* MoAu7 in P-6m2, No. 187: DFT-r2SCAN (remark: without LO-TO splitting) top zone-centre optical mode 175 cm^-1
* InSiTe3, sheet, -3% biaxial strain in its plane: GW (G0W0 from r2SCAN) calculated band-gap energy 1.87 eV
* Ba4AsTe2Br in I4/mmm, No. 139: DFT-r2SCAN heat of formation -2.01 eV/atom
* C4H6Se4 in P2_1/c, No. 14, fixed C4H6S4 cell: r2SCAN+D3(BJ) G_Hill 7.64 GPa, Hill Young's modulus EH 20.81 GPa, Poisson's ratio (Hill) 0.362
* Cu8In2SnPbSb4 in Cmmm, No. 65: DFT-r2SCAN (remark: doubtful) N(E) within ~0.4 eV of EF 0.410 states/eV per atom
* MgIrCuZn in Pmmm, No. 47: SevenNet-l3i5 (machine-learned potential) (remark: doubtful: it relaxed to a cell whose proportions differ from the given one's by over 8%) average volume per atom 14.4 Å^3/atom
* bismuth antimonate in I4_1/amd, No. 141: DFT-r2SCAN (remark: doubtful) me* 0.83 mₑ
* AgZrPO5 in C2/c, No. 15: DFT-HSE06 calculated band-gap energy 4.70 eV
* rhenium(VI) chloride in P-31m, No. 162, biaxial ε∥ = -1%, (0001) plane: PBEsol+SOC calculated band-gap energy 0.00 eV
* MgPbSe2 in P4/mmm, No. 123: DFT-PBEsol G_Hill 32.52 GPa, Hill Young's modulus EH 81.95 GPa, stiffness matrix element C11 99.40 GPa, stiffness matrix element C12 54.71 GPa, stiffness matrix element C13 17.36 GPa, stiffness matrix element C33 134.6 GPa
* SnMoS4, sheet, strained +3.2% along both in-plane axes: DFT (LDA) E_vac − E_CBM 6.10 eV
* MgCd6Te7 in R3m, No. 160, fixed MgZn6Te7 cell: B1WC calculated smallest direct gap 2.226 eV
* alpha-stannous oxide in P4/nmm, No. 129: HSE06+D3(BJ) calculated smallest direct gap 2.604 eV [expt.: smallest direct gap 2.27 eV]
* MoNbS4 in Pmmn, No. 59, fixed MoReS4 cell: HSE06+D3(BJ) N(E) within ~0.4 eV of EF 0.368 states/eV per atom
* Ti2ZnN in P6_3/mmc, No. 194, biaxial ε∥ = +2%, (0001) plane: CHGNet 0.3.0 (machine-learned potential) average volume per atom 13.4 Å^3/atom
* InGa4As3Sb2 in R3m, No. 160: DFT-r2SCAN N(E) within ~0.2 eV of EF 0.021 states/eV per atom
* MgCd3SeTe3 in R3m: DFT-r2SCAN stiffness matrix element C13 27.83 GPa, stiffness matrix element C33 70.04 GPa, stiffness matrix element C44 12.49 GPa, Poisson's ratio (Hill) 0.344, speed of sound (longitudinal, polycrystalline) 3.440 km/s, transverse sound velocity vt of the polycrystalline aggregate 1.679 km/s
* NaCl-type cadmium(II) sulfide, biaxial ε∥ = -3%, (110) plane: SevenNet-l3i5+D3(BJ) (machine-learned potential) E_strained − E_unstrained 14.24 meV per atom, average in-plane stress (tensile positive) -3.873 GPa
* MgZn3STe3 in Amm2: DFT-HSE06 heat of formation -0.71 eV/atom
* SrVF6 in C2/m, on the lattice of SrMoF6: BLYP net spin moment 0.12 μB per atom
* ZnIrF6 in P-31c, No. 163: SevenNet-0 (machine-learned potential) heat of formation -1.74 eV/atom
* Y5Ti3N8 in I4/mmm, No. 139, C2/m ordered phase, 58% dissimilar pairs: DFT-PBEsol transverse sound velocity vt of the polycrystalline aggregate 4.983 km/s, Debye temperature ΘD from the average sound velocity 709.3 K
* Ga4AlAs5 in I-4, +1.5% biaxial strain in the (001) plane: DFT (LDA) me* 0.04 mₑ
* FeZn2 in Pnma, No. 62: DFT (LDA) calculated band-gap energy 0.00 eV